Relaxed structures from a DFT study of C on Si's site next to Cl on C's site in SiC (P63mc); 4H polytype, on the hexagonal site of C and the quasi-cubic site of Si

They can include metastable forms, forms that only their symmetry keeps from distorting, and reference structures, such as a clean host or a free molecule. Many lattices were held, and may come from another functional. Learned potentials proposed many of the starting structures, and made any amorphous part.

A supercell with the defect (80 C, 1 Cl and 79 Si atoms, net moment 1 μB), relaxed in HSE06:
160
Lattice="-6.1558 10.6622 0 7.6948 -2.6655 -10.0772 -12.3116 -5.3311 0" pbc="T T T"
Si -0.001 -5.332 -10.074
Si 4.626 -2.67 -10.068
Si -9.233 0.006 -10.066
Si -7.704 2.658 -10.063
Si -3.074 5.33 -10.075
Si 0.007 5.339 -10.061
C -6.204 -5.295 -8.206
C -3.029 -5.295 -8.201
C -7.701 -2.654 -8.188
C -4.617 -2.663 -8.188
C -1.528 -2.659 -8.192
C 1.552 -2.667 -8.184
C 4.643 -2.667 -8.16
C -9.241 0.015 -8.171
C -6.157 0.007 -8.194
C -3.079 0 -8.199
C -0.002 0.004 -8.201
C 3.076 0.001 -8.19
C -10.773 2.631 -8.21
C -7.718 2.666 -8.157
C -4.622 2.662 -8.194
C -1.54 2.663 -8.197
C 1.539 2.663 -8.193
C -6.148 5.332 -8.182
C -3.069 5.33 -8.187
C 0.007 5.342 -8.169
Si -4.617 -6.208 -8.14
Si 0.009 -3.551 -7.561
Si -6.167 -3.533 -7.569
Si -3.067 -3.536 -7.573
Si -7.705 -0.875 -7.551
Si -4.622 -0.88 -7.565
Si -1.538 -0.882 -7.571
Si 1.537 -0.887 -7.569
Si 4.61 -0.883 -7.561
Si -6.17 1.778 -7.556
Si -3.082 1.776 -7.565
Si -0.002 1.777 -7.564
Si 3.076 1.78 -7.561
Si -7.688 4.449 -7.558
Si -4.609 4.441 -7.564
Si -3.059 7.107 -7.553
Si -9.276 1.785 -7.493
Si -1.529 4.442 -7.549
Si 1.54 4.436 -7.55
Si 0.043 7.114 -7.493
C -7.702 -6.213 -5.656
C -9.237 -3.557 -5.663
C -6.165 -3.509 -5.665
C -3.065 -3.507 -5.665
C -10.773 -0.923 -5.669
C -7.72 -0.868 -5.656
C -4.629 -0.872 -5.667
C -1.539 -0.872 -5.671
C 1.535 -0.89 -5.67
C -6.209 1.788 -5.662
C -3.095 1.78 -5.669
C -0.007 1.772 -5.668
C -4.605 4.445 -5.666
C -1.521 4.442 -5.659
C -7.685 4.456 -5.653
C -6.135 7.115 -5.661
C -3.022 7.111 -5.661
C -12.155 1.797 -5.566
C -9.39 1.803 -5.569
Cl -10.779 4.419 -5.632
Si -7.727 -2.618 -5.036
Si -4.619 -2.631 -5.028
Si -1.504 -2.625 -5.037
Si -12.254 0.015 -5.006
Si -9.306 0.028 -4.999
Si -6.182 0.009 -5.039
Si -3.086 0.01 -5.046
Si -0.001 0.007 -5.043
Si 3.053 0.005 -5.037
Si -13.767 2.654 -5.019
Si -7.774 2.658 -5.021
Si -4.64 2.666 -5.042
Si -1.544 2.672 -5.045
Si 1.531 2.661 -5.042
Si -6.119 5.341 -5.032
Si -3.048 5.328 -5.041
Si -4.579 7.998 -5.04
Si -6.386 -5.168 -4.943
Si -9.006 5.492 -4.945
C -10.769 1.896 -4.753
C -10.775 2.593 -3.304
C -9.235 -5.337 -3.152
C -3.082 -0.004 -3.159
C 0 -0.004 -3.154
C -4.625 2.663 -3.154
C -1.546 2.656 -3.155
C -3.078 5.33 -3.153
C -4.605 7.995 -3.152
C -10.773 -2.674 -3.15
C -7.696 -2.671 -3.145
C -4.615 -2.659 -3.146
C -12.333 -0.028 -3.134
C -9.216 -0.027 -3.128
C -6.155 0 -3.148
C -13.846 2.659 -3.144
C -7.698 2.661 -3.146
C -12.323 5.34 -3.131
C -9.221 5.343 -3.135
C -6.149 5.334 -3.145
C -7.688 8.001 -3.149
Si -10.775 0.864 -2.589
Si -12.28 3.515 -2.575
Si -9.263 3.517 -2.576
Si -10.77 -4.447 -2.524
Si -7.719 -4.435 -2.49
Si -12.318 -1.783 -2.526
Si -9.231 -1.782 -2.514
Si -6.161 -1.771 -2.515
Si -3.071 -1.77 -2.514
Si -13.844 0.874 -2.517
Si -7.697 0.877 -2.516
Si -4.616 0.887 -2.519
Si -1.545 0.883 -2.531
Si -15.381 3.552 -2.515
Si -6.159 3.551 -2.521
Si -3.082 3.554 -2.529
Si -10.773 6.236 -2.514
Si -7.668 6.234 -2.492
Si -4.605 6.222 -2.515
Si -6.144 8.885 -2.52
C -12.293 3.542 -0.66
C -9.249 3.544 -0.663
C -10.758 -4.454 -0.637
C -12.312 -1.767 -0.638
C -9.225 -1.783 -0.628
C -6.152 -1.78 -0.619
C -13.85 0.888 -0.621
C -10.768 0.877 -0.642
C -7.688 0.886 -0.621
C -4.61 0.885 -0.618
C -1.551 0.879 -0.642
C -15.385 3.554 -0.618
C -6.157 3.553 -0.627
C -3.084 3.559 -0.638
C -13.853 6.214 -0.606
C -10.772 6.22 -0.628
C -7.692 6.223 -0.609
C -4.615 6.225 -0.618
C -9.228 8.884 -0.617
C -6.15 8.879 -0.632
Si -10.779 -2.671 -0.029
Si -12.303 0.003 -0.017
Si -9.238 -0.003 -0.015
Si -6.152 -0.001 0.001
Si -0.001 0.004 -0.027
Si -10.772 2.644 -0.02
Si -13.845 2.663 -0.012
Si -7.701 2.663 -0.02
Si -4.615 2.666 -0.007
Si -1.535 2.662 -0.035
Si -12.309 5.317 -0.012
Si -9.237 5.32 -0.012
Si -6.151 5.328 0.001
Si -3.078 5.332 -0.004
